With DFT-r2SCAN, we obtain for monoclinic Ir5Si4(0 1 0) surface in P21/m, monoclinic an E_surf of 1.91 J/m2.
With r²SCAN+rVV10, we obtain for tetragonal Mg2TiSnAs4(0 0 1) surface in I-42m, tetragonal (remark: may be polar) an E_surf of 1.55 J/m2.